Calculated properties

- reduced-density amorphous InGaZnO₄ (ρ = 4.75 g cm⁻³), Zn atom (neighbours O at 1.91, 1.96, 1.99 and 2.05 Å; nearest metal Ga at 3.03 Å; 5.43 Å from the defect) at an O vacancy (charge +1; the missing O was bonded to 2 In and 1 Zn; nearest metals In at 2.1 Å, Zn at 2.5 Å, In at 2.5 Å, Ga at 3.1 Å and Ga at 3.6 Å): HSE06 on r²SCAN geometries (remark: not checked against measurements; a learned potential made the glass; the isotropic part lacks core polarization; this form is never the stable one in HSE06) isotropic ⁶⁷Zn hyperfine coupling 10.2 MHz, principal ⁶⁷Zn hyperfine value (smallest in size) 9.6 MHz, principal ⁶⁷Zn hyperfine value (middle in size) 9.8 MHz, principal ⁶⁷Zn hyperfine value (largest in size) 11.3 MHz
- amorphous 1:2:1 indium-gallium-zinc oxide, Zn atom (neighbours O at 1.86, 1.87 and 1.94 Å; nearest metal Zn at 2.78 Å; 2.64 Å from the defect) at interstitial H (charge 0; as H on metal; nearest metals Zn at 1.7 Å, Zn at 2.6 Å, Ga at 2.9 Å, Ga at 3.2 Å and Zn at 3.3 Å): r2SCAN meta-GGA (remark: a learned potential made the glass; the structure isn't a minimum in HSE06; the isotropic part lacks core polarization; this form is never the stable one in HSE06) isotropic ⁶⁷Zn hyperfine coupling -16.8 MHz, principal ⁶⁷Zn hyperfine value (smallest in size) -16.3 MHz, principal ⁶⁷Zn hyperfine value (middle in size) -16.6 MHz, principal ⁶⁷Zn hyperfine value (largest in size) -17.5 MHz
- amorphous In-Ga-Zn oxide (In:Ga:Zn = 1:3:2), Zn atom (neighbours O at 1.91, 1.94, 1.97 and 2.07 Å; nearest metal Zn at 2.81 Å; 4.31 Å from the defect) at an O vacancy (charge +1; the missing O was bonded to 2 Ga and 1 Zn; nearest metals Ga at 1.7 Å, Zn at 2.9 Å, Ga at 3.0 Å, Ga at 3.1 Å and Ga at 3.3 Å): LAK on r²SCAN geometries (remark: not checked against measurements; a learned potential made the glass; the isotropic part lacks core polarization; this form is never the stable one in HSE06) isotropic ⁶⁷Zn hyperfine coupling 10.2 MHz, principal ⁶⁷Zn hyperfine value (smallest in size) 9.4 MHz, principal ⁶⁷Zn hyperfine value (middle in size) 9.8 MHz, principal ⁶⁷Zn hyperfine value (largest in size) 11.3 MHz
- amorphous gallium zinc oxide with an atomic Ga:Zn ratio of 1:2, Zn atom (neighbours O at 1.96, 1.98, 1.99 and 2.20 Å; nearest metal Zn at 2.87 Å; 1.9 Å from the defect) at an O vacancy (charge +1; the missing O was bonded to 1 Ga and 2 Zn; nearest metals Ga at 1.7 Å, Zn at 1.9 Å, Zn at 2.3 Å, Ga at 3.0 Å and Ga at 3.5 Å): LAK on r²SCAN geometries (remark: not checked against measurements; a learned potential made the glass; the isotropic part lacks core polarization; this form is never the stable one in HSE06) isotropic ⁶⁷Zn hyperfine coupling 82.0 MHz, principal ⁶⁷Zn hyperfine value (smallest in size) 74.0 MHz, principal ⁶⁷Zn hyperfine value (middle in size) 78.0 MHz, principal ⁶⁷Zn hyperfine value (largest in size) 95.0 MHz
- amorphous 5:1:6 indium-gallium-zinc oxide, Zn atom (neighbours O at 1.91, 1.91 and 2.05 Å; nearest metal Zn at 2.87 Å; 1.92 Å from the defect) with the most spin in its sphere at an O vacancy (charge +1; the missing O was bonded to 1 In and 2 Zn; nearest metals Zn at 1.9 Å, Zn at 1.9 Å, In at 2.3 Å, Zn at 2.8 Å and Zn at 3.1 Å): LAK on r²SCAN geometries (remark: not checked against measurements; a learned potential made the glass; it may ionize in a larger cell; the isotropic part lacks core polarization; this form is never the stable one in HSE06) isotropic ⁶⁷Zn hyperfine coupling 153 MHz, principal ⁶⁷Zn hyperfine value (smallest in size) 142 MHz, principal ⁶⁷Zn hyperfine value (middle in size) 147 MHz, principal ⁶⁷Zn hyperfine value (largest in size) 170 MHz
- amorphous gallium zinc oxide with an atomic Ga:Zn ratio of 1:1, Zn atom (neighbours O at 1.91, 1.93, 1.96 and 2.00 Å; nearest metal Ga at 3.10 Å; 7.06 Å from the defect) at an O vacancy holding one H (charge 0; as H on metal; the missing O was bonded to 1 Ga and 3 Zn; nearest metals Zn at 1.7 Å, Zn at 2.0 Å, Ga at 2.2 Å, Zn at 2.3 Å and Ga at 3.3 Å): HSE06 on r²SCAN geometries (remark: not checked against measurements; a learned potential made the glass; the isotropic part lacks core polarization; this form is never the stable one in HSE06) isotropic ⁶⁷Zn hyperfine coupling 7.1 MHz, principal ⁶⁷Zn hyperfine value (smallest in size) 6.5 MHz, principal ⁶⁷Zn hyperfine value (middle in size) 6.7 MHz, principal ⁶⁷Zn hyperfine value (largest in size) 8.0 MHz
- amorphous Ga-Zn oxide (Ga:Zn = 1:5), Zn atom (neighbours O at 1.95, 1.98, 2.03 and 2.13 Å; nearest metal Zn at 2.87 Å; 3.05 Å from the defect) at an O vacancy (charge +1; the missing O was bonded to 4 Zn; nearest metals Zn at 1.8 Å, Zn at 2.3 Å, Zn at 2.5 Å, Zn at 2.7 Å and Zn at 3.1 Å): r2SCAN meta-GGA (remark: not checked against measurements; a learned potential made the glass; it may ionize in a larger cell; the isotropic part lacks core polarization; this form is never the stable one in HSE06) isotropic ⁶⁷Zn hyperfine coupling 28.0 MHz, principal ⁶⁷Zn hyperfine value (smallest in size) 25.9 MHz, principal ⁶⁷Zn hyperfine value (middle in size) 27.0 MHz, principal ⁶⁷Zn hyperfine value (largest in size) 31.1 MHz
- amorphous 1:3:6 indium-gallium-zinc oxide, Zn atom (neighbours O at 1.89, 2.06 and 2.07 Å; nearest metal Zn at 2.64 Å; 1.95 Å from the defect) with the most spin in its sphere at an O vacancy (charge +1; the missing O was bonded to 4 Zn; nearest metals Zn at 1.9 Å, Zn at 2.0 Å, Zn at 2.8 Å, Zn at 2.9 Å and Zn at 3.2 Å): HSE06 on r²SCAN geometries (remark: not checked against measurements; a learned potential made the glass; the isotropic part lacks core polarization; this form is never the stable one in HSE06) isotropic ⁶⁷Zn hyperfine coupling 404 MHz, principal ⁶⁷Zn hyperfine value (smallest in size) 392 MHz, principal ⁶⁷Zn hyperfine value (middle in size) 394 MHz, principal ⁶⁷Zn hyperfine value (largest in size) 426 MHz